{"compound": "KTlAl₂F₈", "space_group": "Cmmm, #65", "system": "-1% biaxial strain in the (001) plane", "method": "revPBE", "remark": "doubtful", "hole mass (harmonic mean over directions) [m_e]": 1.528}
{"compound": "YGaAl₂N₄", "space_group": "P3m1, #156", "system": "on the lattice of ScGaAl2N4", "method": "DFT-r2SCAN", "hole mass (harmonic mean over directions) [m_e]": 0.802}
{"compound": "TlCu₇O₄", "space_group": "P2/m, #10", "method": "r2SCAN+rVV10", "remark": "doubtful", "hole mass (harmonic mean over directions) [m_e]": 1.238}
{"compound": "Ce₃HfO₈", "space_group": "P4/mmm, #123", "system": "at 4.5 GPa", "method": "DFT-PBE", "remark": "doubtful", "hole mass (harmonic mean over directions) [m_e]": 1.472}
{"compound": "SrPbZr₂O₆", "space_group": "Pmm2, #25", "system": "-3.6% uniaxial strain along [010], other dimensions held", "method": "DFT-PBE", "remark": "doubtful", "hole mass (harmonic mean over directions) [m_e]": 2.117}
{"compound": "Sc₂Al₃BN₆", "space_group": "P3m1, #156", "method": "DFT-PBE", "hole mass (harmonic mean over directions) [m_e]": 1.364}
{"compound": "Na2TaNbO6", "space_group": "P4/mmm", "system": "+1.12% shear strain between [001] and [100]", "method": "DFT-PBEsol", "remark": "doubtful", "hole mass (harmonic mean over directions) [m_e]": 1.637}
{"compound": "ScAl₃O₆", "space_group": "R3, #146", "system": "-1.5% biaxial strain in the (0001) plane, other dimensions held", "method": "DFT-PBEsol", "hole mass (harmonic mean over directions) [m_e]": 2.829, "energy relative to the unstrained cell [meV/atom]": 8.319, "mean in-plane stress, positive in tension [GPa]": -9.362}
{"compound": "LiBiI4", "space_group": "Imma", "system": "-1% biaxial strain in the (001) plane", "method": "DFT-r2SCAN", "remark": "doubtful", "hole mass (harmonic mean over directions) [m_e]": 0.794}
{"compound": "Zn₂Ge₂AsP₃", "space_group": "C2, #5", "method": "PBE+D3", "hole mass (harmonic mean over directions) [m_e]": 0.174}
{"compound": "SnSi₄C₅", "space_group": "P3m1, #156", "system": "-3% uniaxial strain along [1-100]", "method": "GLLB-SC", "hole mass (harmonic mean over directions) [m_e]": 0.577}
{"compound": "Al₂SbAs", "space_group": "P4̄m2, #115", "method": "DFT-PBE", "hole mass (harmonic mean over directions) [m_e]": 0.177, "shear modulus (Hill average) [GPa]": 33.40, "Young's modulus (Hill average) [GPa]": 83.83, "elastic constant C11 [GPa]": 107.6, "elastic constant C12 [GPa]": 21.96}
{"compound": "TaNb₂VO₁₀", "space_group": "Pm, #6", "method": "MS2", "hole mass (harmonic mean over directions) [m_e]": 2.477}
{"compound": "Li₄SiGeO₆", "space_group": "Cm, #8", "system": "+1.2% uniaxial strain along [001]", "method": "GLLB-SC", "remark": "doubtful: the differences between the cells may be largely numerical noise or rounding", "hole mass (harmonic mean over directions) [m_e]": 3.140}
{"compound": "Pb₃AsPO₈", "space_group": "R3m, #160", "method": "vdW-DF-cx", "remark": "doubtful", "hole mass (harmonic mean over directions) [m_e]": 1.843}
{"compound": "Re₂Se₃S", "system": "freestanding sheet", "method": "GLLB-SC", "hole mass (harmonic mean over directions) [m_e]": 1.427}